A surface N atom (bonded to 3 H and Si; donating an H bond to Cl, donating an H bond to N; level with the adsorbate-free surface's top heavy atom) beside intact adsorbed TaCl5 on β-Si₃N₄ (0001) facet functionalized with NH₂ at 6.0/nm² and NH at 6.0/nm² (at a coverage of 0.67/nm²) was studied in HSE06 ΔSCF on r²SCAN+rVV10 geometries (remark: its lab check passed, but had no case like this; a bond of the surface opens), where its N 1s BE (vs. E_vac of the adsorbate-free surface, one-point calibration to experiment) equals 404.48 eV and its nitrogen 1s core-electron binding energy shift (ΔCEBE) from the same level in the substrate equals 4.04 eV.
A surface N atom (bonded to 2 H and Si; 0.4 Å below the surface's top heavy atom; one of 4 alike) of α-cristobalite SiO2(101) with 4.9 NH2 per nm² was studied in PBEsol ΔSCF on r²SCAN+rVV10 geometries (remark: its lab check passed, but had no case like this; one of several forms of this termination; the surface is metastable, as it has a lower form), where its binding energy E_b of the nitrogen 1s level with respect to the vacuum level on a scale anchored to one measured peak equals 403.07 eV.